DFT results

the second transition state in the aqueous oxidation of the Si-Ge bond of Si(OH)-Ge at a corner of a ten-atom cage cut from silicon and capped with H, as on a (111) face, with Si elsewhere (a cluster model of SiGe) by H2O2, 3 further explicit waters, etchant at 1 mol/L, multistep oxidation; at this point: H transfer by ωB97M-V/SMD//B3LYP-D4 → WBI of the Si–Ge bond to the leaving group 0.64, intrinsic atomic orbital partial charge on the central silicon atom 0.81 e, partial charge on the leaving germanium from intrinsic atomic orbital analysis -0.16 e
transition state of the first step in aqueous-phase Si-Ge cleavage of the SiGe model compound Si(GeH3)(OH)2-GeH3 by F⁻, 6 further explicit waters, etchant at 1 mol/L, associative path; at this point: Si-F forms by ωB97M-V/SMD//B3LYP-D4 → WBI of the Si–Ge bond to the leaving group 0.90, intrinsic atomic orbital partial charge on the central silicon atom 1.19 e, partial charge on the leaving germanium from intrinsic atomic orbital analysis 0.16 e, bond order (Wiberg) of the nascent Si–F bond 0.20